crystal, symmetry, theory, result, experiment
Ca1 Ni9 Y2, R-3m, r2SCAN with spin–orbit coupling, orbital moment of Y for c-axis magnetisation -0.002 μB; orbital contribution to the Y magnetic moment with spins oriented along the a axis -0.002 μB, -
Ge1 Rh6 Ti1, P4/mmm, r2SCAN, bulk modulus B_0 248 GPa, -
Ti2Ni2Ir2ZnAl, P-4m2, r2SCAN, L* 78; color coordinate a* 0.00; b* 1; chroma C* 1, -
Au2 Cs3 P2 Rb1, Pm, r2SCAN+rVV10 shifted to the HSE06 gap, long-wavelength refractive index 2.60; high-frequency dielectric constant 6.78; index of refraction at 589 nm 3.22; optical anisotropy Δn in the long-wavelength limit 0.467; Δn at 589 nm 1.242; lowest photon energy with direct absorption coefficient α_dir ≥ 1 μm⁻¹ 1.53 eV, -
As1 Cu1 Se1 Te1, R3m, r2SCAN+rVV10, n-type DOS effective mass 1.8 m_e; effective density of states for electrons at room temperature 6.3e+19 per cm³; energy distance from the lowest conduction band to the next 0.97 eV; m_h 0.40 m_e; valence-band density-of-states effective mass 1.5 m_e; effective DOS N_v (T = 300 K) 4.5e+19 per cm³, -
Cu1 F8 Na2 Rh1, P-1, r2SCAN, nearest-neighbour Cu–F distance 1.82 angstrom; nearest-neighbour Rh–F distance 1.89 angstrom; nearest-neighbour Na–F distance 2.21 angstrom, -
Cr1 Fe3 Sc2, P63/mmc, r2SCAN, mean Bader charge on scandium atoms 1.43 e; mean Bader charge on chromium atoms -0.20 e; mean Bader charge on iron atoms -0.89 e, -
Br4 F2 K2 Pd1, C2/m, r2SCAN+rVV10, nearest-neighbour Pd–F distance 1.95 angstrom; nearest-neighbour Pd–Br distance 2.47 angstrom; nearest-neighbour K–F distance 2.66 angstrom, -
Co5 Ga1 Ni2, Amm2, r2SCAN, ⟨V_Bader⟩(Co) 10.8 Å^3; ⟨V_Bader⟩(Ni) 11.2 Å^3; ⟨V_Bader⟩(Ga) 11.2 Å^3, -
EuSi, Cmcm, r2SCAN, elastic shear modulus 37.7 GPa; elastic modulus 91.8 GPa; Poisson's ratio ν 0.22; density ρ 5.99 g/cm3; bulk modulus B 54.1 GPa; A^U 0.49, density 5.693 g/cm³ (X-ray)
C5H6OS, P21/c, r2SCAN+rVV10 shifted to the HSE06 gap, RI at 589 nm (along b) 1.74; refractive index at 589 nm at 24° to the c axis 1.78; n(589 nm) at 40° from the a axis 1.91, -
Sc5Cu2, C2/c, r2SCAN, nearest-neighbour Sc–Cu distance 2.56 angstrom, -
Ca1 Ir1 O6 Zn2, C2/c, r2SCAN, cohesion energy calculated with SO coupling 4.44 eV atom⁻¹, -
Mg1 N1 Sc3, P21/m, r2SCAN, "ω_p 1.90 eV; rms band velocity at the Fermi level 2.15 ×10⁵ m/s; electrical resistivity times electron MFP 31.7 ×10⁻¹⁶ Ω m²; ω_p,min 0.84 eV; maximum Drude plasma frequency 2.33 eV; ρλ product along the best axis 20.7 ×10⁻¹⁶ Ω m²", -
Cr4 Cu3 O12, Im-3, r2SCAN+U, ω_p 1.48 eV; rms band velocity at the Fermi level 1.93 ×10⁵ m/s; electrical resistivity times electron MFP 47.5 ×10⁻¹⁶ Ω m², -
KAgMgBr4, P21/m, r2SCAN+rVV10, computed minimum direct band gap 3.48 eV, -
Cr3 Fe1 Zr2, Amm2, r2SCAN, mean atomic volume 16.1 Å³ per atom, -
NaTlZnF6, P-31c, r2SCAN, E_f -2.41 eV atom⁻¹, -
Ba1 Bi1 Ge1 Ir1, P4/nmm, r2SCAN+rVV10, Ge quadrupolar coupling constant C_Q (absolute value) 13.0 MHz; highest nuclear quadrupole resonance frequency of germanium 2.17 MHz; zz component of the Bi electric-field-gradient tensor in its principal axis system -87.5 ×10²¹ V/m²; bismuth electric field gradient (EFG) asymmetry parameter 0.00; Bi quadrupolar coupling constant C_Q (absolute value) 893 MHz; highest nuclear quadrupole resonance frequency of bismuth 149 MHz, -
Ga1 Mg1 Y2, P4/mmm, r2SCAN, electronic density of states at the Fermi level N(E_F) 0.50 per eV per atom, -
Ca2 Na1 Pa1 Se4, P2/m, HSE06, computed VBM–CBM gap 0.00 eV, -
Ag15 Ba2 Pd2, R-3m, r2SCAN, absorptive part of the interband relative permittivity at 0.5 eV 111; absorptive part of the interband relative permittivity at 0.75 eV 48; absorptive part of the interband relative permittivity at 1 eV 30; absorptive part of the interband relative permittivity at 1.25 eV 25; absorptive part of the interband relative permittivity at 1.5 eV 16; absorptive part of the interband relative permittivity at 2 eV 8.7, -
Ca2Ni2Rh3B4, Fmmm, r2SCAN, absorptive part of the interband relative permittivity at 3 eV 9.0; absorptive part of the interband relative permittivity at 5 eV 7.7, -
Ba3 Bi1 Ge2, Pmc21, r2SCAN, DOS at E_F with SOC 0.41 per eV per atom, -